DFT results

When Li5TcO5 in No. 12 is calculated with DFT-r2SCAN, the energy offset ΔE to the next same-spin valence band is 0.11 eV.
When Ba2SiTe2S2 in No. 11 is calculated with r²SCAN+rVV10, the average Bader volume per Ba atom is 27.3 Å³, the average Bader volume per Si atom is 10.0 Å³, the average Bader volume per Te atom is 46.7 Å³ and the average Bader volume per S atom is 30.9 Å³.
When BaCuGa3 in Cmcm is calculated with DFT-r2SCAN (remark: metallic, and in good metals electrons carry most of the heat), the bulk-to-shear modulus ratio is 1.90, the speed of sound (longitudinal) is 3.96 km/s, the transverse sound velocity is 2.20 km/s, the average sound velocity is 2.45 km/s, the Debye temperature is 264 K and the minimal lattice thermal conductivity (k_min) is 0.61 W/m-K.
We ran DFT-r2SCAN on AgPdPtO4 in Imma and found that its energy offset ΔE to the next same-spin valence band is 0.00 eV.
When MgIr4Si6 in I-42m is calculated with DFT-r2SCAN, the enthalpy of formation is -0.62 eV atom⁻¹.
We ran DFT-HSE06 on ordered Cs0.5Rb0.5CdSb in No. 164 and found that its calculated min. direct gap is 0.75 eV, its calculated band gap with SOC is 0.53 eV and its calculated smallest same-k valence-to-conduction gap with SOC is 0.53 eV.
When Cu2CdGeSe2S2 in No. 42 is calculated with DFT-r2SCAN, the VB1–VB2 splitting is 0.00 eV.
When K3In3SnS8 in No. 166 is calculated with r²SCAN + SOC, the SOC-induced valence-band spin splitting is 0.00 meV, the spin-splitting parameter α of the valence band is 0.00 eV Å, the conduction-band spin splitting is 0.00 meV and the CB spin-splitting coefficient α is 0.00 eV Å.
When CsLu(SeO4)2 in No. 147 is calculated with DFT-r2SCAN, the rate of change of the band gap with pressure is 38.9 meV/GPa, the calculated dE_g/d ln V is -0.62 eV, the calculated direct band gap deformation potential ∂Eg,dir/∂ln V is -0.06 eV and the bulk modulus B is 15.9 GPa.
When Co(IO3)2·4H2O in No. 14 is calculated with r²SCAN+rVV10, the enthalpy of formation is -0.86 eV atom⁻¹. As measured, Co(IO3)2(H2O)4 (phase not stated) has a formation enthalpy of -1682 kJ/mol (298 K).
We ran r²SCAN+rVV10 on ScNbS4 in No. 12 and found that its minimum niobium–sulfur bond distance d_min is 2.43 angstrom and its minimum scandium–sulfur bond distance d_min is 2.54 angstrom.
When dicopper antimonide in No. 129 is calculated with DFT-r2SCAN, the DOS(EF) (with SOC) is 0.27 per eV per atom.
When Nb2Se in C2/m is calculated with DFT-r2SCAN, the ⟨ε2^inter⟩ (800–2500 nm) is 44.
When Ce2Ni7P4 in No. 31 is calculated with DFT-r2SCAN, the enthalpy of formation is -0.89 eV atom⁻¹.
We ran DFT-r2SCAN on Ag4ClF3 in No. 59 and found that its average net Bader charge per Ag atom is 0.71 e, its average net Bader charge per Cl atom is -0.55 e and its average net Bader charge per F atom is -0.77 e.
We ran DFT-r2SCAN on Ce4TiO4S4 in C2/m and found that its local magnetic moment on Ti is 0.29 μ_B.